Computed values

Q: What does r2SCAN+rVV10 give for substitutional Al on the B site (AlB) in CuBO2 (#122) (1 of 10 replaced)?
A: The calculated widest gap near the Fermi level is 0.908 eV and the calculated gap between filled and empty levels is 0.908 eV.